DFT results

We ran HSE06-D3(BJ)//r²SCAN+rVV10 on the reaction O-HfCl3* + H2O → O-HfCl2(OH)* + HCl (co-reactant's ligand exchange; following O-H* + HfCl4 → O-HfCl3* + HCl; the grafted Hf is bonded to one O and one OH of the surface) on amorphous HfO2 with 6.7 OH/nm² (1.19 nm² supercell) (remark: not checked against measurements; one patch of a glass that a learned potential made) and found that its ΔE_ads before reaction (negative if bound) is -0.85 eV, its reaction energy ΔE, separated reactants → separated products is 0.47 eV, its reaction energy ΔE, separated reactants → separated products, at the most favorable site found is 0.11 eV, its E_rxn with the gaseous product still adsorbed, relative to the separated reactants is 0.00 eV and its E_des (product) is 0.48 eV.
We ran HSE06-D3(BJ)//r²SCAN+rVV10 on the etch step (*N)2(*NH)SiF + HF(g) → (*N)2SiF2···*NH2 (HF adding across the Si-N back bond (to *NH)) on (0001) surface of β-Si3N4 terminated by F (6.0 nm⁻²) and NH (6.0 nm⁻²) (cell area 1.50 nm²) (remark: not checked against measurements) and found that its energy of adsorption before reaction (negative = favourable) is -0.19 eV and its relative energy of the product (separated reactants = 0) is 0.32 eV.
We ran ωB97M-V//r²SCAN+rVV10 on the reaction Mg(C5H5)2(g) + H* → MgC5H5* + C5H6(g) (exchange with a surface group; the molecule's C atom bonds to the surface group's H atom, and the rest of the molecule stays on the surface) at a surface N adatom on H-covered In0.25Ga0.75N(0001)-2×2 with N adatoms (1.11 nm² cell) (remark: not checked against measurements; one random arrangement of the alloy) and found that its ΔE_ads before reaction (negative if bound) is -1.75 eV, its reaction energy ΔE, separated reactants → separated products is 0.66 eV, its E_rxn with the gaseous product still adsorbed, relative to the separated reactants is -0.19 eV and its E_des (product) is 0.85 eV.
When the etch step (*O)2Si(OH)2 + HF(g) → (*O)SiF(OH)2 + *OH (HF breaking the Si-O back bond; once the site has reacted with 1 H2O) on α-cristobalite SiO2(101) with 4.9 single silanols per nm² (1.63 nm² cell) is calculated with HSE06-D3(BJ)//r²SCAN+rVV10 with a ωB97M-V cluster correction (remark: not checked against measurements), the energy of adsorption before reaction (negative = favourable) is -0.60 eV and the relative energy of the product (separated reactants = 0) is -0.40 eV.
We ran RPBE//r²SCAN+rVV10 on the reaction SiH4(g) → SiH3* + H* (dissociative adsorption) at the two atoms of the upper terrace's last dimer (bare Si and bare Si) on clean Si(001)-2×1 with rebonded SB steps (4.73 nm² cell) (remark: not checked against measurements; the steps were kept buckled, though a level form with spins is lower in some methods) and found that its ΔE_ads before reaction (negative if bound) is 0.04 eV and its product energy referenced to the separated reactants is -1.65 eV.
We ran r²SCAN+rVV10 on the reaction H2O → OH* + H* (dissociative adsorption) on clean (0001) surface of Ru (1.01 nm² supercell) (remark: not checked against measurements) and found that its ΔE_ads before reaction (negative if bound) is -0.74 eV, its product energy referenced to the separated reactants is -1.12 eV and its reaction energy at the most stable site found, from separated reactants to product is -1.33 eV.
When the ligand transfer F* + SiHCl(CH3)2 → Cl* + SiHF(CH3)2, which hands Cl to a top Zr atom (originally bonded to 6 F) on beta-ZrF4 (100) (1.54 nm² supercell) is calculated with r²SCAN+rVV10 (remark: not checked against measurements), the adsorption energy of the reactant in the initial state, negative when bound is -0.94 eV, the overall reaction energy, separated reactants to separated products is -0.14 eV, the energy change from the separated reactants to the products as adsorbed, desorption not included is -0.97 eV and the reaction energy of the product desorption step is 0.83 eV.
When the ligand transfer F* + AlH(CH3)2 → H* + AlF(CH3)2, which hands H to the added Al atom (originally bonded to 5 F) on α-AlF3 (01-12) surface with one additional AlF3 unit on it (1.92 nm² supercell) is calculated with ωB97M-V//r²SCAN+rVV10 (remark: not checked against measurements), the adsorption energy of the reactant in the initial state, negative when bound is -2.39 eV and the overall reaction energy, separated reactants to separated products is -0.24 eV.